Simulation summary

Task: estimate the transition-state theory on RPBE//r2SCAN+rVV10 result for the etch step (*Ge)2(*GeH)Ge(OCH3) + HCl(g) → (*Ge)2GeCl(OCH3) + *GeH2 (HCl breaking the Ge-Ge dimer bond) on Ge(100)-(2×1), with one H on each dimer atom (1.28 nm² cell) (remark: r2SCAN+rVV10 missed its lab check on barriers).
Answer: log10 of the reaction rate per free site in s⁻¹ from the gas phase at 1 Torr and 25 °C -19.8, log10 of the reaction rate per free site in s⁻¹ from the gas phase at 1 Torr and 250 °C -10.0 and log10 of the reaction rate per free site in s⁻¹ from the gas phase at 1 Torr and 600 °C -4.6

Q: What does transition-state theory on ωB97M-V//r2SCAN+rVV10 give for the reaction SiH2Cl2(g) + H* → SiH2Cl* + HCl(g) (exchange with a surface group; the molecule's Cl atom bonds to the surface group's H atom, and the rest of the molecule stays on the surface) at a surface In atom on InN(0001):H (H on three top atoms in four, 1.30 nm² cell) (remark: not checked against measurements; other bonds change too; the products lie above the transition state)?
A: The log10 of the reaction rate per free site in s⁻¹ from the gas at 1 Torr and 400 °C is -0.9, the log10 of the reaction rate per free site in s⁻¹ from the gas at 1 Torr and 550 °C is -0.3 and the log10 of the reaction rate per free site in s⁻¹ from the gas at 1 Torr and 700 °C is 0.1.

Task: estimate the transition-state theory on RPBE//r2SCAN+rVV10 result for the reaction GeH3(g) + H* → GeH4(g) (abstraction by a radical) at a surface Si atom on Si(111):H (1.15 nm² cell) (remark: r2SCAN+rVV10 missed its lab check on barriers; a barrierless path may exist).
Answer: log10 of the reaction rate per free site in s⁻¹ from the gas at 1 Torr and 400 °C 2.9, log10 of the reaction rate per free site in s⁻¹ from the gas at 1 Torr and 600 °C 3.2, log10 of the reaction rate per free site in s⁻¹ from the gas at 1 Torr and 800 °C 3.5 and log10 of the reaction rate per free site in s⁻¹ from the gas at 1 Torr and 1000 °C 3.6

Q: What does transition-state theory on RPBE//r2SCAN+rVV10 give for the etch step H2O2(g) → H2O (near the surface, with no covalent bond to it) + O (on its neighbour Si and a further Si), with the surface's Si-Si parted (the first reaction of H2O2 near the Ge-Si back bond of (*Si)2(*SiH)GeH) on Si₀.₅Ge₀.₅(100) 2×1 with a single H bonded to each dimer atom (near the site: one Si atom starts bonded to Si at 2.35, Ge at 2.38, Ge at 2.40, Ge at 2.41 Å, 1.22 nm² cell) (remark: r2SCAN+rVV10 missed its lab check on barriers; another bond may react more easily; one random arrangement of the alloy)?
A: The log10 of the reaction rate per free site (s⁻¹) from the gas at 1 Torr and 25 °C is -12.0, the log10 of the reaction rate per free site (s⁻¹) from the gas at 1 Torr and 250 °C is -5.8 and the log10 of the reaction rate per free site (s⁻¹) from the gas at 1 Torr and 600 °C is -2.3.